{"formula": "bare Ru(0001) versus β-Si3N4(0001) with 6.0 OH and 6.0 NH per nm²", "case": "initial uptake of bis(ethylcyclopentadienyl)ruthenium after the inhibitor butanal (100 Pa; a full layer wherever it stays), precursor at 10 Pa", "xc": "transition-state theory on r2SCAN+rVV10 (no better than guessing on published processes)", "remark": "this method missed its lab check on sticking probabilities; first steps on ideal surfaces, not a film's selectivity; the slab has a lower form; this approach missed its lab check on selectivity; uptake on Ru(0001) is rough", "lg of the uptake rate on Ru(0001) relative to that on hydroxylated Si3N4, at 150 °C": 10.7, "lg of the uptake rate on Ru(0001) relative to that on hydroxylated Si3N4, at 250 °C": 7.3, "lg of the uptake rate on Ru(0001) relative to that on hydroxylated Si3N4, at 350 °C": 5.1}